r²SCAN ΔSCF on r²SCAN+rVV10 geometries predicts that an O atom (in C12H27HfO3; bonded to C and Hf, and to Hf of the surface; one of 2 alike) of the adsorbed product of the step O-H* + Hf(OtBu)4 → O-Hf(OtBu)3* + tBuOH on surface-hydroxylated m-HfO<sub>2</sub>(-111) (2.3 OH_t and 2.3 OH_br per nm²) (0.76 nm⁻² coverage) (remark: not checked against measurements; the product may have lower forms) has a core-level O 1s binding-energy shift (relative to O bonded to C and Hf in gaseous Hf(OtBu)4) of 0.28 eV, an initial-state part of the O 1s shift (relative to O bonded to C and Hf in gaseous Hf(OtBu)4) of 1.38 eV and a final-state (screening) part of the O 1s shift (relative to O bonded to C and Hf in gaseous Hf(OtBu)4) of -1.10 eV. HSE06 ΔSCF on r²SCAN geometries predicts that an O atom (neighbours Ga at 1.82 Å (which has 4 O), In at 2.10 Å (5 O), In at 2.13 Å (6 O)) in amorphous InGaZnO4 of low density (4.75 g/cm³) (defect-free, quenched sample 2) (remark: not checked against measurements; a learned potential made the glass) has a core-level O 1s binding-energy shift (relative to its element's mean in the defect-free film) of -0.15 eV. PBEsol ΔSCF on HSE06 geometries predicts that an O atom (bonded to 2 Zr at 2.04 to 2.25 Å and 2 Hf at 2.24 to 2.28 Å; 2.3 Å from the defect's centre; 2.4 Å into the orthorhombic Hf0.5Zr0.5O2 from the interface) at an O vacancy (charge 0; 3.0 Å into the orthorhombic Hf0.5Zr0.5O2 from the interface) in a stack of o-Hf<sub>0.5</sub>Zr<sub>0.5</sub>O<sub>2</sub>(100)/a-SiO<sub>2</sub> heterostructure (remark: atoms' shifts narrowly missed their lab check; one small model of the interface; the alloy is an ordered stand-in) has a core-level O 1s binding-energy shift (relative to the mean line inside the orthorhombic Hf0.5Zr0.5O2 without the defect) of 0.22 eV, an initial-state part of the O 1s shift (relative to the mean line inside the orthorhombic Hf0.5Zr0.5O2 without the defect) of 0.26 eV and a final-state (screening) part of the O 1s shift (relative to the mean line inside the orthorhombic Hf0.5Zr0.5O2 without the defect) of -0.04 eV. r²SCAN ΔSCF on r²SCAN+rVV10 geometries predicts that an O atom (in ClH2OSi; bonded to H and Si; accepting an H bond from O, donating an H bond to O) of the adsorbed product of the step O-SiHCl2* + H2O → O-SiHCl(OH)* + HCl (earlier: SiHCl3 binds at O-H and loses Cl as HCl) on α-cristobalite SiO<sub>2</sub>(101) with 4.9 Q³ silanols/nm² (0.61 nm⁻² coverage) (remark: not checked against measurements; the product may have lower forms) has a core-level O 1s binding-energy shift (relative to O bonded to 2 H in gaseous H2O) of -1.44 eV, an initial-state part of the O 1s shift (relative to O bonded to 2 H in gaseous H2O) of 0.71 eV and a final-state (screening) part of the O 1s shift (relative to O bonded to 2 H in gaseous H2O) of -2.15 eV. r²SCAN ΔSCF gives an O atom (neighbours Zn at 1.98 Å (which has 4 O), Zn at 2.02 Å (5 O), In at 2.14 Å (6 O), In at 2.28 Å (5 O); 2.56 Å from the defect) at interstitial H (charge -1; as H on metal; nearest metals In at 1.8 Å, Zn at 1.9 Å, In at 2.7 Å, Zn at 2.8 Å and Zn at 3.6 Å) in amorphous In-Ga-Zn oxide (In:Ga:Zn = 5:1:3) (remark: not checked against measurements; a learned potential made the glass; usually not the lowest form at this charge; without the cell's charged background, about 0.2 eV higher per unit of positive charge) a core-level O 1s binding-energy shift (relative to its element's mean in the defect-free film) of -0.64 eV. r²SCAN ΔSCF predicts that an O atom (of a hydroxyl; neighbours In at 2.17 Å (which has 6 O), In at 2.19 Å (6 O), In at 2.24 Å (6 O); H at 1.013 Å; 1.01 Å from the defect) at interstitial H (charge +1; as a hydroxyl; nearest metals In at 2.4 Å, In at 2.6 Å, In at 2.7 Å, In at 2.7 Å and Ga at 2.9 Å) in amorphous InGaO_x (In/Ga = 2/1) (remark: a learned potential made the glass; without the cell's charged background, about 0.2 eV higher per unit of positive charge) has a core-level O 1s binding-energy shift (relative to its element's mean in the defect-free film) of 1.31 eV. PBEsol ΔSCF on r²SCAN+rVV10 geometries predicts that an O atom (bonded to C, and to 2 Ru of the surface) of intact adsorbed HCHO on Ru(0001), with a quarter layer of O in hcp hollows (2×2) (coverage 0.99 per nm²) (remark: not checked against measurements) has a core-level O 1s binding-energy shift (relative to O bonded to C in gaseous HCHO, after adding the adsorbate-free surface's work function) of -3.49 eV.